Formula & System & Method & Remark & Energy of the separated products relative to the separated reactants [eV] \\
\hline
bare Ru(0001) slab & reaction [C4H9S]* + CoCp(CO)2 → [C4H9S]Co(C5H5)(CO)* + CO (CoCp(CO)2 = dicarbonyl(cyclopentadienyl)cobalt) at a full inhibitor layer of butanethiol (bound by BuSH → C4H9S* + ½ H2; 5.7 per nm²), less one molecule per cell,, 1.57 nm² cell & rev-vdW-DF2//r2SCAN+rVV10 & not checked against measurements; a spectator ligand has slipped on or left its metal; other bonds change too & 1.15 \\